Computed values

DFT-PBEsol predicts that the neutral Cu interstitial in hexagonal La2O3 [P-3m1, #164] (30-atom supercell, La-rich conditions) has a defect formation enthalpy ΔHf of 4.1 eV.